Compound & Space group & System & Theory & Remark & Result \\
\hline
F interstitial in amorphous Ga-Zn-O (Ga:Zn = 2:1) & - & mean over 6 sites with 1 Ga + 1 Zn around the defect's anion & HSE & a learned potential made the glass; not checked against measurements; a lower hop is often missed; one hop doesn't show how mobile it is & lowest single-hop barrier (charge -1, F moves to another place) 0.70 eV \\
In(OH)₂(H₂O)-SbH₂ + H₂O₂ reaction in water (In–Sb bond oxidation, cluster model of InSb) & - & extra explicit H2O: 3, etchant: 1 mol/L, reaction type: multistep oxidation & ωB97M-V/SMD//B3LYP-D4 & this method missed its lab check; probably too high, as this functional overestimates saddles with a long O-O bond; the metal has fewer neighbors than in many solids, so may react far more easily than its film; the metal may hold too few waters; ωB97M-V's barriers on metals are below measured ones & continuum solvation part of the Gibbs energy barrier at 25 °C -0.8 kJ/mol; zero-point part of the Gibbs energy barrier at 25 °C -10.1 kJ/mol; thermal enthalpy part of the Gibbs energy barrier at 25 °C 2.7 kJ/mol; entropic (-TΔS) part of the Gibbs energy barrier at 25 °C -1.0 kJ/mol \\
hexagonal NbSi₂ & P6₂22 & C40-type structure, tensile axis [0001], uniaxial stress state & RPBE & the same calculation in r2SCAN missed its lab check; in r2SCAN an instability sets in before the peak & ideal tensile strength (first peak of the true stress) 33.3 GPa \\
lanthanum-doped HfO₂, monoclinic P21/c polymorph, 6.25% cation-site substitution, 1.56% of O sites vacant as compensation & - & film constrained in plane to the (001) net of the polar phase, biaxially strained by +2%, own lowest-energy orientation, alloy modeled by one Hf₃₀La₂O₆₃ SQS & HSE06 on r2SCAN+rVV10 geometries & not checked against measurements & highest filled level relative to the polar Pca21 film's (aligned at the anions) 0.11 eV; lowest empty level relative to the polar Pca21 film's (aligned at the anions) 0.16 eV \\
reaction cyclo[CCCHCHCHCH]* → CHCHCHCCCH* on Si-terminated hexagonal MoSi2(10-11) & - & - & harmonic transition-state theory on RPBE//rev-vdW-DF2 & - & log10 of the backward rate constant in s⁻¹ (300 °C) 3.6 \\
bond-breaking step SiH(CH₃)₃* → Si(CH₃)₃* + H* on fluorine-precovered molybdenum (110), 10.7 F nm⁻² & - & slab area 1.12 × 10⁻¹⁴ cm² per cell & RPBE//rev-vdW-DF2 & the layer rearranges into a higher form than its reference, and a lower one may exist; the layer has a lower arrangement that the search missed & activation barrier from the adsorbed reactant 0.43 eV \\
distorted cubic TaN(100) without adsorbates & - & O atom (bonded to C, and to Ta of the surface) of intact adsorbed acetone, coverage = 0.65/nm2 & RPBE ΔSCF on r2SCAN+rVV10 geometries & its lab check passed, but had no case like this; the thin slab distorts; the surface is metastable, as it has a lower form; the slab is probably too thin, so it may be 0.4 eV off & core-level O 1s binding energy (from the Fermi level, calibrated to one measured line) 530.66 eV \\
4H-SiC & P6₃mc & C-on-Si antisite defect adjacent to Si-site vanadium, 4H polytype, charge 0, spin 1/2, on the quasi-cubic site of Si and the quasi-cubic site of Si, about C1 symmetry, nucleus: Si with 4 C at 1.87 to 1.89 Å, 3.15 Å from the atom with the most spin & PBEsol on HSE06 geometries & - & net spin on the atom (in its Voronoi cell) 0.011 electrons \\
clean Al(111) surface after addition of 10.9 O/nm² & - & recoil ejection of O from the surface, oxygen at a depth of 0.02 Å from the slab's highest atom, attached through 3 O–Al bonds, recoiling perpendicularly outward, 0 K, 0.83 nm² cell & r2SCAN molecular dynamics & this method missed its lab check on differences between elements' cohesive energies & threshold recoil energy 10.6 eV; ratio of the threshold recoil energy to the frozen-atom removal energy 1.25 \\
tetragonal rutile SnO₂ & - & La_{Sn} defect & DD-RSH-CAM & - & displacement of the La atom from the lattice site (charge +1) 0.48 Å \\
gas-phase dissociative electron attachment e⁻ + Hf(OMe)4(NMe3) → Hf(OMe)4⁻ + NMe3 & - & - & r2SCAN-D4//ωB97X-D3(BJ) & not checked against measurements & thermochemical threshold energy at 0 K 1.36 eV \\
gaseous CFClI & - & name: chlorofluoroiodomethyl radical & binary-encounter-Bethe (BEB) theory on G0W0 levels//ωB97X-D3(BJ) & not checked against measurements & total electron-impact ionization cross section at 10 eV 0.0852 Å²; total electron-impact ionization cross section at 12 eV 0.677 Å²; total electron-impact ionization cross section at 15 eV 2.15 Å²; total electron-impact ionization cross section at 20 eV 4.59 Å²; total electron-impact ionization cross section at 30 eV 7.99 Å²; total electron-impact ionization cross section at 50 eV 10.7 Å² \\
anatase TiO₂ & - & Ti-site vanadium, charge +2, spin 1/2, about C1 symmetry, nucleus: O with 3 Ti at 1.91 to 2.00 Å, 2.72 Å from the atom with the most spin, mean of 2 alike & PBEsol on HSE06 geometries & a lower, rearranged state exists & isotropic ¹⁷O hyperfine coupling a -6.58 MHz; axial ¹⁷O hyperfine coupling b (A∥ = a + 2b) -9.43 MHz; net spin on the atom (in its Voronoi cell) 0.060 electrons \\
2H polytype of MoTe₂ (P63/mmc) with arsenic replacing 6.25% of the tellurium (1.6×10²¹ dopant atoms per cm³) & - & bulk van der Waals crystal, ordered neutral dopants, lattice fixed at undoped-host r2SCAN+rVV10 values, 3m site & r2SCAN+rVV10 & not checked against measurements & mean nearest-neighbor distance of As 2.520 Å; displacement of As from the lattice site 0.15 Å; mean nearest-neighbor distance of the replaced atom in the undoped host 2.722 Å \\
a single Na adatom on Rh(110) & - & - & transition-state theory on RPBE with PBEsol's prefactor & the same calculation in r2SCAN+rVV10 missed its lab check on barriers; only a scale, as the barrier is under 3 kT & rate per path of hopping in the easiest direction (250 °C) 2e+11 s⁻¹; rate per path of hopping in the easiest direction (400 °C) 3.2e+11 s⁻¹ \\
(0001) face of β-Si₃N₄ bearing 6.0 NH₂ and 6.0 NH per 100 Å² & - & reaction N-H* + N-Ta(NH2)4* → (N)2Ta(NH2)3* + NH3 (condensation; following N-H* + TaCl5 → N-TaCl4* + HCl and then N-TaCl4* + NH3 → N-TaCl3(NH2)* + HCl and then N-TaCl3(NH2)* + NH3 → N-TaCl2(NH2)2* + HCl and then N-TaCl2(NH2)2* + NH3 → N-TaCl(NH2)3* + HCl and then N-TaCl(NH2)3* + NH3 → N-Ta(NH2)4* + HCl; the grafted Ta is bonded to one NH of the surface), simulation box cross-sectional area: 1.50 nm2 & HSE06-D3(BJ)//r2SCAN+rVV10 with a ωB97M-V cluster correction & not checked against measurements; may be largely strain & activation barrier 1.22 eV; reverse barrier (from the adsorbed products) 0.70 eV \\
bare Cu2O(111) & - & Cl atom (bonded to Si, and to Cu of the surface) of intact adsorbed SiMe3Cl, coverage 0.81 per nm² & r2SCAN ΔSCF on r2SCAN+rVV10 geometries & its lab check passed, but had no case like this; another termination may be more stable; the surface is metastable, as it has a lower form; includes a rearrangement of the slab; at best metastable, as a reacted form is lower & core-level Cl 2p3/2 binding energy (from the vacuum level of the adsorbate-free surface, calibrated to one measured line) 205.58 eV \\
GaAlAs2 (P-4m2) with Te on 3.12% of the As sites (6.8×10²⁰ cm⁻³) & - & ordered alloy, periodic array of neutral dopants, at the undoped r2SCAN lattice, no spin-orbit coupling & HSE06 on r2SCAN geometries & this method missed its lab check & rise of the absorption edge (undoped host with as many electrons in rigid bands) 0.358 eV; optical effective mass (undoped host with as many electrons in rigid bands) 0.325 m_e; unscreened plasma energy (undoped host with as many electrons in rigid bands) 1.70 eV \\
α-Al₂O₃ & R3̄c & Be_{Al} defect, net magnetization 1 μB (q = 0), 0 μB (q = -1) & HSE & - & mass-weighted displacement ΔQ between the charge states (0/-1) 1.54 amu^½ Å; largest displacement of an atom between the charge states (0/-1) 0.14 Å \\
the reactant complex of the gas-phase oxidative addition Rh(Me-amd)(CO)2 + CH3OH → RhH(Me-amd)(CH3O)(CO)2 & - & singlet; Me-amd: N,N'-dimethylacetamidinate & ωB97X-D3(BJ) & - & entropy at 298 K and 1 bar relative to the separated reactants -142.5 J/(mol K); total Hirshfeld charge on the first reactant's atoms 0.05 e \\
the aqueous cleavage of the Ge-Ge bond of Ge(OH)F2-GeH3 (a cluster model of germanium) by OH⁻ & - & 3 further explicit waters, etchant at 1 mol/L, associative path & ωB97M-V/C-PCM//B3LYP-D4 & this method missed its lab check & Gibbs energy of the product complex relative to the separated reactants (25 °C) -75.7 kJ/mol \\
reduction [WOCl₂(OH)₂(H₂O)]⁻ + e⁻ → [WCl₂(OH)₄]²⁻ in water & - & - & LC-ωPBE-D3(BJ)/SMD//B3LYP-D4 with no outer waters and a literature proton hydration energy & the same calculation in ωB97M-V/SMD missed its lab check; the method's mean absolute error on like measurements is 0.44 V & standard reduction potential vs SHE -1.21 V \\
fluorinated (111) surface of cubic bixbyite In₂O₃, 3.4 F atoms/nm² & - & ligand transfer F* + Al(C2H5)3 → C2H5* + AlF(C2H5)2, which hands C2H5 to a top In atom (originally bonded to 3 O and 3 F), periodic surface cell, 1.78 nm² in area & HSE06-D3(BJ)//r2SCAN+rVV10 & r2SCAN+rVV10 missed its lab check on barriers; a higher saddle may lie on the way; a lower path may exist; the barrier may be largely the molecule's release from another site & transition-state energy (relative to the separated reactants) -0.70 eV; reverse barrier (from the adsorbed products) 2.19 eV \\
MgO & - & B_{Mg}-F_{O}, charge +1, spin 1/2, about Cs symmetry, nucleus: O with 5 Mg at 1.97 to 2.06 Å, 2.77 Å from the atom with the most spin, mean of 2 alike & r2SCAN on HSE06 geometries & in a test radical the isotropic part was over 25% off the all-electron value & isotropic ¹⁷O hyperfine coupling a -43.8 MHz; axial ¹⁷O hyperfine coupling b (A∥ = a + 2b) -5.28 MHz \\
amorphous InGaO_x (In/Ga = 1/1) & - & Ga atom (neighbours O at 1.86, 1.87 and 1.90 Å; H at 1.61 Å; nearest metal Ga at 3.18 Å; 1.61 Å from the defect) at an O vacancy holding one H (charge +1; as H on metal; the missing O was bonded to 3 In and 1 Ga; nearest metals Ga at 1.9 Å, In at 2.3 Å, In at 2.6 Å, In at 2.7 Å and Ga at 3.6 Å) & HSE06 on r2SCAN geometries & such values missed their lab check; a learned potential made the glass & quadrupole coupling C_Q of ⁷¹Ga 13.8 MHz; field-gradient asymmetry η 0.45 \\
NH₂ on SH/H-terminated Ge(100)-(2×1), one of each per dimer, with the SH groups all on one side of the dimer row & - & coverage 0.78 per nm², reacted: NH3 (with H from the surface, on Ge) & RPBE-D3//r2SCAN+rVV10 & not checked against measurements; electrons probably enter the slab's conduction band, so it's sensitive to the cell and method; other products may be lower & reactive adsorption energy from the gas (negative if exothermic) -2.19 eV \\
Co_Al at the Σ5(210)[001] STGB in NiAl (CsCl structure) & - & number of solute atoms per unit GB area = 2.73 nm⁻² & PBEsol + Landauer transport & the same calculation in r2SCAN missed its lab check on pure metals' clean boundaries; what a magnetic solute adds depends strongly on the functional; the functionals differ on the solute's moment; may not be converged & specific resistance of one spin channel alone (spin up) 1.94 fΩ m²; specific resistance of one spin channel alone (spin down) 2.22 fΩ m² \\
orthorhombic TiSi & Pnma & Br bound to the Si vacancy, Br with 5 Ti and 2 Si neighbors & r²SCAN & rough, from a coarse k-mesh & relaxation volume 10.1 Å³ \\
lone O₂ molecule on pristine, unsupported monolayer InSe & - & - & HSE06-D3(BJ) on r2SCAN+rVV10 geometries & r2SCAN+rVV10 missed its lab check on the few such cases measured; the molecule can also react with the sheet & adsorption energy (in its physisorption well, negative if bound) -0.100 eV \\
clean (0001) surface of cobalt & - & Cl atom (bonded to Zr, and to 2 Co of the surface; one of 2 alike) of intact adsorbed ZrCl4, coverage = 1.19/nm2 & r2SCAN on r2SCAN+rVV10 geometries & - & Bader charge of Cl (ground state) -0.63 e; Bader charge of Cl (with the core hole, counting its charge) -0.07 e; adsorbate's gain of Bader electrons with the core hole (which overstates the charge transfer) 0.59; range of the initial-state Cl 2p3/2 shifts over the like atoms (highest less lowest) 0.10 eV \\
the gas-phase protolysis Hf(CH3O)4 + HBr → Hf(CH3O)3Br + CH3OH & - & - & CCSD(T)//ωB97X-D3(BJ) & the same calculation in ωB97M-V missed its lab check on transition metals' reaction enthalpies & reaction enthalpy at 298 K -37.6 kJ/mol \\
amorphous TiSi2O6 & - & one H2O molecule, at one cell's lowest site, centred 2.14 Å from the nearest atom of the undisturbed glass, closest contact O to Ti 2.24 Å & PBE0-D3(BJ) on r2SCAN+rVV10 geometries & not checked against measurements; a learned potential made the glass; bonds of the glass change & solution energy (from the free gas, negative if bound) -0.65 eV \\